{"compound": "wurtzite ZnO", "system": "Mg–Sn defect pair (Mg_Zn–Sn_Zn), charge +1, spin 1/2, about Cs symmetry, nucleus: O with 1 Mg at 2.02 Å, 1 Sn at 2.02 Å and 2 Zn at 2.05 Å, 2.02 Å from the atom with the most spin", "method": "HSE06", "remark": "probably depends on the cell's size", "¹⁷O principal hyperfine coupling constant (smallest in magnitude) [MHz]": -124, "intermediate-magnitude principal value of the ¹⁷O hyperfine tensor [MHz]": -124, "largest-magnitude principal value of the ¹⁷O hyperfine tensor [MHz]": -156, "A_iso^core(¹⁷O) [MHz]": 5.52}
{"compound": "a-Ga2O3", "system": "O atom (bonded to 3 Ga; 2.91 Å from the defect) at an O vacancy (charge +2; the missing O was bonded to 3 Ga; nearest metals Ga at 2.1 Å, Ga at 2.1 Å, Ga at 2.2 Å, Ga at 3.1 Å and Ga at 3.1 Å)", "method": "HSE06 on r2SCAN geometries", "remark": "such values missed their lab check; a learned potential made the glass", "¹⁷O NMR quadrupolar coupling parameter C_Q [MHz]": 5.58}
{"compound": "LuAlSi", "space_group": "Cmcm", "system": "(101) top surface, current along [10-1], single crystal with fully diffuse surfaces", "method": "r2SCAN + a Boltzmann size-effect model", "remark": "not checked against measurements; its bulk resistivity comes from a calculation that missed its lab check", "film resistivity ρ at t = 5 nm, T = 295 K [μΩ-cm]": 26.2, "film resistivity ρ at t = 10 nm, T = 295 K [μΩ-cm]": 20.1, "film resistivity ρ at t = 20 nm, T = 295 K [μΩ-cm]": 16.5}
{"compound": "Si3N4 on the polar faces of GaN", "system": "interstitial H (charge -1; 1.0 Å into the amorphous Si3N4 from the interface at the N face (000-1) of GaN; nearest its centre are H at 0.0 Å, Si at 1.5 Å and H at 2.2 Å) in a stack", "method": "PBEsol on HSE06 geometries", "remark": "atoms' shifts narrowly missed their lab check; one small model of the interface", "initial-state shift in the 1s binding energy of one nitrogen atom caused by the defect centered 2.8 Å away [eV]": -0.31, "initial-state shift in the 2p binding energy of one silicon atom caused by the defect centered 3.0 Å away [eV]": -0.68, "defect-induced initial-state N 1s binding-energy shift for one atom 3.0 Å from the defect center (lower-valued of 2 site types at that distance) [eV]": -0.44, "defect-induced N 1s XPS binding energy shift in the initial-state approximation for the one atom of the higher-valued of 2 types located 3.0 Å from the center of the defect [eV]": -0.35, "initial-state shift in the 2p binding energy of one gallium atom caused by the defect centered 3.0 Å away [eV]": -0.51, "initial-state shift in the 1s binding energy of one nitrogen atom caused by the defect centered 3.1 Å away [eV]": -0.34}